{"compound": "AsPS2Y4", "space_group": "P2/m, no. 10", "method": "DFT (r2SCAN)", "wavelength at the reflectance minimum [nm]": 650, "reflectance at the dip [%]": 3}
{"compound": "Fe3RuSc2", "space_group": "R-3m, no. 166", "method": "DFT (r2SCAN)", "wavelength at the reflectance minimum [nm]": 410, "reflectance at the dip [%]": 51}
{"compound": "AuMg3Zn", "space_group": "Imma, no. 74", "method": "DFT (r2SCAN)", "wavelength at the reflectance minimum [nm]": 610, "reflectance at the dip [%]": 70}
{"compound": "La3PTe2", "space_group": "C2/c, no. 15", "method": "r2SCAN+rVV10", "wavelength at the reflectance minimum [nm]": 730, "reflectance at the dip [%]": 9}
{"compound": "CoLa4Zn3", "space_group": "P4/mmm, no. 123", "method": "DFT (r2SCAN)", "wavelength at the reflectance minimum [nm]": 620, "reflectance at the dip [%]": 55}
{"compound": "Ba2BiCuO6", "space_group": "I4/mmm, no. 139", "method": "DFT (r2SCAN)", "wavelength at the reflectance minimum [nm]": 440, "reflectance at the dip [%]": 17}
{"compound": "CRu3Th", "space_group": "Pm-3m, no. 221", "method": "DFT (r2SCAN)", "wavelength at the reflectance minimum [nm]": 490, "reflectance at the dip [%]": 42}
{"compound": "Al13Au9Ca4", "space_group": "P-6m2, no. 187", "method": "DFT (r2SCAN)", "wavelength at the reflectance minimum [nm]": 450, "reflectance at the dip [%]": 48}
{"compound": "SrAu3In3", "space_group": "Pmmn", "method": "DFT (r2SCAN)", "wavelength at the reflectance minimum [nm]": 520, "reflectance at the dip [%]": 57}
{"compound": "Cu4SSeTe2", "space_group": "I-42m, no. 121", "method": "DFT (r2SCAN)", "wavelength at the reflectance minimum [nm]": 480, "reflectance at the dip [%]": 10}
{"compound": "Fe6MnV", "space_group": "Pm-3, no. 200", "method": "DFT (r2SCAN)", "wavelength at the reflectance minimum [nm]": 400, "reflectance at the dip [%]": 53}
{"compound": "Zr4TaRu5", "space_group": "P4/mmm", "method": "DFT (r2SCAN)", "wavelength at the reflectance minimum [nm]": 580, "reflectance at the dip [%]": 50}